PBEsol predicts that CoCu5Sn6 in R-3 has a N(E) within ~0.4 eV of EF of 0.452 states/eV per atom, a VRH shear modulus G of 41.53 GPa, a Young's modulus (Voigt–Reuss–Hill average) of 109.5 GPa, an elastic stiffness coefficient c11 of 141.0 GPa, an elastic stiffness coefficient c12 of 93.61 GPa and an elastic stiffness coefficient c13 of 65.99 GPa.

PBEsol gives Zr3Ta3NiGe2 in P-62m a N(E) within ~0.4 eV of EF of 0.619 states/eV per atom and a ΔH_mix relative to Zr₆NiGe₂ (P-62m) and Ta₆NiGe₂ (P-62m) of 106.7 meV atom⁻¹.

HSE06 predicts that Sn substituting for Ga (site 2 of 2) in ZnGa4Al5 in P-1 (1 in 20) has a N(E) within ~0.4 eV of EF of 0.323 states/eV per atom.

r²SCAN+SOC predicts that neutral antisite bismuth on the calcium sublattice (BiCa) (site 2 of 2) in Ca₂SnBiO₆ in No. 146 (simulation box of 30 atoms) has a N(E) within ~0.4 eV of EF of 0.091 states/eV per atom.

r2SCAN predicts that Pt₂Ni₃Cu₅ in No. 187 (remark: doubtful: the cells may be in different spin or electronic states, so their differences needn't come from the stated change) has a N(E) within ~0.4 eV of EF of 0.934 states/eV per atom.

r2SCAN gives phosphorus on the selenium site (PSe) (site 1 of 2) in Zr₆C₂NSe₃ in No. 12 (1-in-9 replacement) a N(E) within ~0.4 eV of EF of 0.357 states/eV per atom.

r²SCAN+SOC predicts that Hf substituting for Sc in Sc2ZnAl3 in R-3m (1 in 8) has a N(E) within ~0.4 eV of EF of 0.609 states/eV per atom.

r²SCAN+rVV10 gives antimony on the cobalt site (SbCo) in Co₂HfSi₂ in No. 139 (1-in-10 replacement) a N(E) within ~0.4 eV of EF of 0.505 states/eV per atom.

PBEsol+U predicts that a neutral vacant oxygen site (VO) (next to 1 Ta and 1 Ti) in Sr₃Ta₂TiO₉ in No. 164 (simulation box of 30 atoms) has a N(E) within ~0.4 eV of EF of 0.296 states/eV per atom.

HSE06 gives a neutral vacant aluminum site (VAl) in Ti₅AlSb₂ in No. 15 (simulation box of 32 atoms) a N(E) within ~0.4 eV of EF of 0.638 states/eV per atom.

mBEEF predicts that auricupride (AuCu₃) (remark: doubtful) has a N(E) within ~0.4 eV of EF of 0.279 states/eV per atom.

vdW-DF2 predicts that a neutral vacant magnesium site (VMg) in MgY₄AuZn₂ in No. 166 (simulation box of 32 atoms) has a N(E) within ~0.4 eV of EF of 0.945 states/eV per atom.

PBEsol gives SiBi₃S₆ in No. 36 a N(E) within ~0.4 eV of EF of 0.341 states/eV per atom.

r2SCAN predicts that neutral antisite titanium on the tantalum sublattice (TiTa) in Ti₂TaNbC₄ in No. 166 (simulation box of 32 atoms) has a N(E) within ~0.4 eV of EF of 0.280 states/eV per atom.

vdW-DF-cx predicts that Hf3SSe3Te2 in P3m1 has a N(E) within ~0.4 eV of EF of 0.210 states/eV per atom.

HSE03 predicts that Ti₄Pt₃ in No. 148 has a N(E) within ~0.4 eV of EF of 0.753 states/eV per atom.